Calculations on PtCuZn in P3m1 with r²SCAN yield a formation energy of -0.35 eV per atom.
Calculations on monoclinic C6H4N2O2S in #14 with r2SCAN+rVV10 yield a formation energy of -0.11 eV per atom.
With r2SCAN+rVV10, we obtain for hexagonal HIMgS in #186 a formation energy of -0.94 eV per atom.
With r²SCAN, we obtain for monoclinic O7Sc2Zr2 in #12 a formation energy of -3.62 eV per atom.
Calculations on rhombohedral BiCl6CsNa2 in #146 with r2SCAN+rVV10 yield a formation energy of -1.83 eV per atom.
With r²SCAN, we obtain for orthorhombic CsF5Te in #62 a formation energy of -2.59 eV per atom.
Calculations on orthorhombic BiCo5Sc12 in #71 with r²SCAN yield a formation energy of -0.28 eV per atom.
Calculations on cubic F3Zn in #221 with r²SCAN yield a formation energy of -1.84 eV per atom.
With r²SCAN, we obtain for tetragonal Al3Ca2CuPt4 in #115 a formation energy of -0.97 eV per atom.
Calculations on tetragonal Li2Na2S4Ti in #121 with r²SCAN yield a formation energy of -1.49 eV per atom.
Calculations on Tl3PmHo2Se6 in C2/m with r2SCAN+rVV10 yield a formation energy of -1.60 eV per atom.
With r2SCAN+rVV10, we obtain for In7SnBi2 in P-1 a formation energy of 0.02 eV per atom.